sodium nickel palladium oxide NaNiPd2O4 (P4_2/mmc) by r²SCAN => density ρ 6.99 g/cm³, crystal binding energy relative to isolated atoms 4.16 eV/atom, density of states at the Fermi level 0.224 per eV per atom
sodium manganese iron oxide Na2MnFeO4 (P2/m) by r2SCAN+U => density ρ 4.30 g/cm³, energy above the lowest-energy combination of other phases 28 meV/atom
Ti-Re compound Ti4Re (I4/m) by GGA-PBE => density ρ 7.57 g/cm³, crystal binding energy relative to isolated atoms 5.98 eV/atom, density of states at the Fermi level 1.41 per eV per atom
Na2VF4 (Pbam) by r2SCAN+U => density ρ 3.33 g/cm³, energy above the lowest-energy combination of other phases -2 meV/atom
chromium beryllium boride CrBeB (P-62m) by GGA-PBE => density ρ 4.97 g/cm³, crystal binding energy relative to isolated atoms 5.07 eV/atom, density of states at the Fermi level 0.62 per eV per atom
potassium magnesium indium antimonide KMgInSb2 (Cmme) by r2SCAN+rVV10 => density ρ 4.33 g/cm³, crystal binding energy relative to isolated atoms 2.68 eV/atom
K-Tl-Bi compound K2TlBi (Fm-3m) by r²SCAN => density ρ 5.58 g/cm³, energy above the lowest-energy combination of other phases 88 meV/atom, crystal binding energy relative to isolated atoms 1.85 eV/atom
calcium aluminum silicide Ca2AlSi2 (P4/mbm) by r²SCAN => density ρ 2.52 g/cm³, crystal binding energy relative to isolated atoms 3.87 eV/atom, density of states at the Fermi level 0.418 per eV per atom